DFT results

monoclinic CuBaTe2 [P21/c, monoclinic] was studied in r²SCAN+rVV10, where its density equals 6.45 g/cm³, its energy above competing phases equals 71 meV/atom, its cohesive energy equals 3.86 eV/atom and its states at Fermi level equals 0.11 per eV per atom.
Within r²SCAN+rVV10, monoclinic Cu3CsTe2 [C2/m, monoclinic] is found to have a density of 6.39 g/cm³, an energy above competing phases of 30 meV/atom and a cohesive energy of 3.42 eV/atom.
Within r2SCAN meta-GGA, tetragonal VHfGe [P4/nmm, tetragonal] is found to have a density of 10.20 g/cm³, an energy above competing phases of -102 meV/atom, a cohesive energy of 5.66 eV/atom and a states at Fermi level of 0.36 per eV per atom.
KYPb [Pnma] was studied in r2SCAN meta-GGA, where its density equals 5.14 g/cm³, its energy above competing phases equals 88 meV/atom and its cohesive energy equals 3.02 eV/atom.
Within r2SCAN meta-GGA, NiO2 [Pnnm] is found to have a density of 5.45 g/cm³ and a cohesive energy of 4.30 eV/atom.
tetragonal Mn2Li5N4 [P-42m, tetragonal] was studied in r2SCAN meta-GGA, where its density equals 3.00 g/cm³ and its cohesive energy equals 3.61 eV/atom.
tetragonal CoSr2H5 [I4mm, tetragonal] was studied in r²SCAN+rVV10, where its density equals 3.94 g/cm³, its energy above competing phases equals 42 meV/atom and its cohesive energy equals 3.11 eV/atom.
orthorhombic TaCsS3 [Cmc21, orthorhombic] (non-spin-polarized) was studied in r2SCAN meta-GGA, where its density equals 4.40 g/cm³ and its cohesive energy equals 4.87 eV/atom.
tetragonal VYbErO4 [P-421m, tetragonal] was studied in r²SCAN+U, where its density equals 8.77 g/cm³, its energy above competing phases equals 87 meV/atom and its states at Fermi level equals 0.68 per eV per atom.
monoclinic H2SO4 [C2/c, monoclinic] was studied in r²SCAN+rVV10, where its density equals 2.24 g/cm³, its energy above competing phases equals -31 meV/atom and its cohesive energy equals 3.97 eV/atom.
triclinic HP2O2F3 [P-1, triclinic] was studied in r²SCAN+D4, where its density equals 2.28 g/cm³ and its energy above competing phases equals 75 meV/atom.
triclinic Pd3K2F12 [P-1, triclinic] was studied in r2SCAN meta-GGA, where its density equals 4.28 g/cm³ and its cohesive energy equals 3.30 eV/atom.
Within r²SCAN+rVV10, orthorhombic Tc2LaKO6 [Pmma, orthorhombic] is found to have a density of 6.34 g/cm³, an energy above competing phases of -92 meV/atom and a cohesive energy of 5.94 eV/atom.
Within r2SCAN meta-GGA, tetragonal ZrHfSr2O6 [I4/m, tetragonal] is found to have a density of 6.51 g/cm³, an energy above competing phases of 8 meV/atom and a cohesive energy of 6.88 eV/atom.
Within r2SCAN meta-GGA, CsReH7 [P4/mmm] is found to have a density of 4.36 g/cm³, an energy above competing phases of 90 meV/atom and a cohesive energy of 2.86 eV/atom.
Within r2SCAN meta-GGA, rhombohedral Os4ReV3Si [R-3, rhombohedral] is found to have a density of 15.46 g/cm³, an energy above competing phases of 30 meV/atom, a cohesive energy of 6.86 eV/atom and a states at Fermi level of 0.59 per eV per atom.
Within DFT (PBE), LaOsAl4Si2 [P4/mmm] is found to have a density of 5.51 g/cm³, an energy above competing phases of -1 meV/atom, a cohesive energy of 4.92 eV/atom and a states at Fermi level of 0.37 per eV per atom.
Gd2TlN [P63/mmc] was studied in r2SCAN meta-GGA, where its density equals 9.97 g/cm³, its energy above competing phases equals 52 meV/atom, its cohesive energy equals 4.81 eV/atom and its states at Fermi level equals 0.30 per eV per atom.
Within r²SCAN+rVV10, rhombohedral LuHBr [R-3m, rhombohedral] is found to have a density of 7.62 g/cm³, an energy above competing phases of -52 meV/atom, a cohesive energy of 4.16 eV/atom and a states at Fermi level of 0.12 per eV per atom.
cubic Fe7Ge [Im-3m, cubic] was studied in r2SCAN meta-GGA, where its density equals 8.07 g/cm³, its energy above competing phases equals 0 meV/atom, its cohesive energy equals 4.62 eV/atom and its states at Fermi level equals 0.44 per eV per atom.
Within r²SCAN+rVV10, KOH·4H2O [Amm2] is found to have a density of 1.83 g/cm³, an energy above competing phases of 28 meV/atom and a cohesive energy of 3.57 eV/atom.
orthorhombic TiGeSb [Pnma, orthorhombic] was studied in r2SCAN meta-GGA, where its density equals 7.06 g/cm³, its energy above competing phases equals 43 meV/atom, its cohesive energy equals 4.10 eV/atom and its states at Fermi level equals 0.52 per eV per atom.
rhombohedral GaBi2Te3Cl3 [R-3, rhombohedral] was studied in r²SCAN+rVV10, where its density equals 5.93 g/cm³ and its cohesive energy equals 2.88 eV/atom.
SmAgTe2 [P-3m1] was studied in HSEsol, where its density equals 7.46 g/cm³.
hexagonal TaUN2 [P-6m2, hexagonal] was studied in r2SCAN meta-GGA, where its density equals 14.79 g/cm³, its cohesive energy equals 7.12 eV/atom and its states at Fermi level equals 0.324 per eV per atom.
cubic CrLiTe2 [Fd-3m, cubic] was studied in r2SCAN meta-GGA, where its density equals 5.52 g/cm³, its energy above competing phases equals 34 meV/atom and its cohesive energy equals 3.12 eV/atom.
Within r2SCAN meta-GGA, Fe2WO6 [Pbcn] is found to have a density of 6.89 g/cm³, an energy above competing phases of 23 meV/atom and a cohesive energy of 5.76 eV/atom.
CrB-type TaB was studied in r2SCAN meta-GGA, where its density equals 14.18 g/cm³, its energy above competing phases equals -69 meV/atom, its cohesive energy equals 7.96 eV/atom and its states at Fermi level equals 0.20 per eV per atom. As measured, it has a density of 14.19 g/cm³ (orthorhombic, theoretical density).
Within DFT (PBE), orthorhombic InSrCsTe3 [Cmcm, orthorhombic] is found to have a density of 4.48 g/cm³, an energy above competing phases of 23 meV/atom and a cohesive energy of 3.04 eV/atom.
orthorhombic Hf2BiKO6 [Pmc21, orthorhombic] was studied in DFT (PBE), where its density equals 8.03 g/cm³, its energy above competing phases equals -9 meV/atom and its cohesive energy equals 6.13 eV/atom.
Within r2SCAN meta-GGA, hexagonal NbKO3 [P63/mmc, hexagonal] is found to have a density of 4.16 g/cm³, an energy above competing phases of 113 meV/atom and a cohesive energy of 5.83 eV/atom. When NbKO3 (orthorhombic, Amm2) is measured, the density is 4.617 g/cm³.
monoclinic ULi2S3 [C2/m, monoclinic] was studied in r2SCAN meta-GGA, where its density equals 4.79 g/cm³, its energy above competing phases equals -31 meV/atom, its cohesive energy equals 4.61 eV/atom and its states at Fermi level equals 0.17 per eV per atom.